Calculated properties

r²SCAN+rVV10//rev-vdW-DF2 predicts that *N₂H₄ → *NH₂NH + *H on Mo(110) predosed with iodine to 6.2 atoms nm⁻² (1.12 nm² cell) (remark: the same calculation in rev-vdW-DF2 missed its lab check on clean surfaces' barriers) has an activation barrier from the adsorbed reactant of 0.81 eV, a reverse activation barrier from the separately adsorbed products of 1.86 eV and an energy of the transition state less that on the clean surface, both relative to the gas of 0.87 eV. PBEsol on HSE06 geometries gives the complex formed by the Co interstitial and a substitutional Zn atom in diamond cubic Si (No. 227) (charge 0, spin 1/2, about Cs symmetry, nucleus: Si with 3 Si at 2.33 to 2.35 Å, 1 Co at 2.59 Å and 1 Zn at 2.60 Å, 2.59 Å from the atom with the most spin) (remark: the ground state is unsure; may be spin-contaminated) a net spin on the atom (in its Voronoi cell) of -0.054 electrons. r²SCAN molecular dynamics predicts that the recoil ejection of H from the surface of Si₀.₅Ge₀.₅(100) with OH on each dimer's Si and H on its Ge, alternating sides along the row (kick along the outward normal to the H atom, which has 1 H-Ge bond to the surface and lies 0.64 Å below the highest atom, 1.22 nm² cell at 0 K) (remark: not checked against measurements) has an outward kinetic energy left to the H once it has escaped (estimated after a recoil of 3.315 eV) of 0.09 eV and an outward kinetic energy left to the H once it has escaped (estimated after a recoil of 4.716 eV) of 1.52 eV. HISS gives an S-vacancy–2H complex near the interface of an amorphous HfO₂ overlayer on monolayer MoS₂ (1.5 Å into the monolayer MoS2 from interface 1) (remark: one site in one model; the passivant doesn't stay bonded at the defect; a broken-symmetry spin state; its depth differs with its charge; the same calculation in HSE06 missed its lab check) a transition level above valence band of monolayer MoS2 (+1/0) of 1.91 eV. rev-vdW-DF2 gives an ordered monolayer of the aminosilane C10H17NSi (O-H* + R-SiMe2(NMe2) → O-SiMe2R* + HNMe2, R = phenyl) on hydroxylated monoclinic ZrO₂ (1̄11) with a bridging OH coverage of 4.5 per nm² (2.25 molecules per nm², 1 per cell) (remark: this kind of calculation missed its lab check; such changes were mostly too negative) a change in work function on coating (the step in the vacuum level, with no band bending) of -0.47 eV. r2SCAN predicts that an O atom (bonded to 1 In and 3 Zn; 3.39 Å from the defect) at an O vacancy holding two H (charge 0; as two H on metals; the missing O was bonded to 2 In and 2 Zn; nearest metals Zn at 2.1 Å, Zn at 2.1 Å, In at 2.2 Å, In at 2.8 Å and Zn at 3.2 Å) in amorphous In-Zn mixed oxide with a molar In-to-Zn ratio of 1:5 (remark: such values missed their lab check; a learned potential made the glass) has a quadrupole coupling C_Q of ¹⁷O of -2.46 MHz and a field-gradient asymmetry η of 0.74. ωB97X-D3(BJ) predicts that the gas-phase abstraction Rh(CH3NC(CH3)NCH3)(CO)₂ + CH₃ → Rh(CH₃NC(CH₃)NCH₂)(CO)₂ + CH₄ (Me-amd: N,N'-dimethylacetamidinate) has a C-H distance (reacting bond in the first reactant) of 1.10 Å, a C-H Mayer bond order (reacting bond in the first reactant) of 0.96, a Hirshfeld charge on the Rh in the first reactant of 0.22 e and a Hirshfeld charge on the C at the reaction site in the first reactant of -0.07 e. ωB97M-V//ωB97X-D3(BJ) gives the gas-phase ligand exchange CrO2Cl2 + SiH2I2 → CrO2ClI + SiH2ClI (remark: not checked against measurements) a reaction enthalpy at 298 K of -25.0 kJ/mol, a Gibbs energy of reaction at 100 °C and 1 bar of -29.9 kJ/mol, a Gibbs energy of reaction at 200 °C and 1 bar of -31.3 kJ/mol, a Gibbs energy of reaction at 300 °C and 1 bar of -32.7 kJ/mol and a Gibbs energy of reaction at 400 °C and 1 bar of -34.1 kJ/mol. r2SCAN predicts that the complex formed by substitutional Si on the Hf site and substitutional N on the O site in HfZrO₄ (No. 7) (polar orthorhombic phase, Hf and Zr in alternate (001) planes, charge +2, at a 4-fold site of O, C1 symmetry, local vibrational mode: the highest of 4, mainly a stretch of O-N) (remark: its lab check passed, but had no case like this) has a harmonic wavenumber of 1063 cm-1, a harmonic wavenumber (¹⁵N in place of ¹⁴N at the defect's N) of 1046 cm-1 and a harmonic wavenumber (¹⁸O in place of ¹⁶O at an O 1.37 Å from the defect's N) of 1032 cm-1. ωB97M-V/SMD//B3LYP-D4 predicts that the aqueous oxidation of the Ge-Si bond of Ge(SiH3)2(OH)-SiH3 (a cluster model of SiGe) by H2O2 with HF (3 further explicit waters, etchant at 1 mol/L, its parts already together, multistep oxidation) (remark: this method missed its lab check) has an electronic energy of the product complex relative to the separated reactants of -491.8 kJ/mol. binary-encounter-Bethe (BEB) theory on G0W0 levels//ωB97X-D3(BJ) predicts that gaseous HOI (name: hypoiodous acid) (remark: not checked against measurements) has a total electron-impact ionization cross section at 10 eV of 0.0208 Å², a total electron-impact ionization cross section at 12 eV of 0.601 Å², a total electron-impact ionization cross section at 15 eV of 1.62 Å², a total electron-impact ionization cross section at 20 eV of 3.24 Å², a total electron-impact ionization cross section at 30 eV of 5.36 Å² and a total electron-impact ionization cross section at 50 eV of 6.90 Å². HSE06-D3(BJ)//r²SCAN+rVV10 gives the etch step Br2(g) → Br (on a further Br) + Br (on the site's neighbour Br and a further Br), with none of the surface's bonds parted (the first reaction of Br2 near the Ge-Ge back bond of (*Ge)3GeBr) on Ge(111) with a monolayer of Br (one on each outermost Ge atom) (1.25 nm² cell) (remark: r2SCAN+rVV10 missed its lab check on barriers; a lower path may exist; another bond may react more easily) an activation barrier (from the adsorbed state) of 2.37 eV, a transition-state energy (relative to the separated reactants) of 2.11 eV, a reverse barrier of 0.36 eV and an overall barrier (largest rise from any state to a later one) of 2.37 eV.